First-principles data

Task: estimate the a mean-field microkinetic model on optB88-vdW//rev-vdW-DF2 (worse than guessing on published processes) result for thermal ALD of CoSi on Co/Si-terminated CoSi(100) from CoH(PF3)4, then Si2Cl6, then H2 (doses: 10 Pa for 2 s then 100 Pa for 10 s then 100 Pa for 10 s, with 5 s purges) (remark: this model missed its lab check; growth from the precursor alone may be false; no growth of CoSi, with solid CoP favoured; that may be false, as this functional puts deposition too far uphill; not yet steady).
Answer: net Co growth per cycle (100 °C) 0.00 atoms/nm² and net Si growth per cycle (100 °C) 0.015 atoms/nm²

Q: What does a mean-field microkinetic model on rev-vdW-DF2 (worse than guessing on published processes) give for thermal ALD of CoSi2 on Si-terminated CoSi2(111) from Co(EtCp)2, then Si2Cl6, then H2 (doses: 10 Pa for 2 s then 100 Pa for 10 s then 100 Pa for 10 s, with 5 s purges) (remark: this model missed its lab check; growth from the precursor alone may be false; the model has no sink for the precursor's carbon, so any that stays limits growth; self-limited growth, off the film's composition, with solid C favoured)?
A: The net Co growth per cycle (400 °C) is 0.78 atoms/nm² and the net Si growth per cycle (400 °C) is 0.27 atoms/nm².